First-principles data

Task: estimate the r2SCAN result for the (111) surface plane of Cu (4.2 Å film).
Answer: workfunction 4.73 eV
Experimentally, the (111) surface of Cu (Fm-3m) has a work function of 4.9 eV (single crystal, (111) face, photoemission).

Q: What does LDA give for an isolated sheet of 1T-TiSe2 [#164] (2 layers)?
A: The workfunction is 5.63 eV.

Task: estimate the PBE result for the (001) surface of WMo2 [Fmmm] (20.0 Å film).
Answer: workfunction 4.15 eV

Q: What does PBEsol give for the (010) surface plane of monoclinic Ge2BiSbTe5 [#8] (9.1 Å film)?
A: The workfunction is 4.61 eV.

Q: What does PBEsol give for the (11-20) surface plane of trigonal PtSeTe [#156] (7.8 Å film)?
A: The workfunction is 5.06 eV.

Task: estimate the PBEsol result for the (100) surface plane of monoclinic WAs2 [#12] (15.8 Å film).
Answer: workfunction 4.64 eV

Q: What does PBEsol give for the (010) surface plane of orthorhombic Ta5NbC3N3 [#38] (4.5 Å film)?
A: The workfunction is 4.53 eV.

Q: What does PBE give for the (10-10) surface plane of trigonal PtSb2 [#164] (13.8 Å film)?
A: The workfunction is 4.51 eV.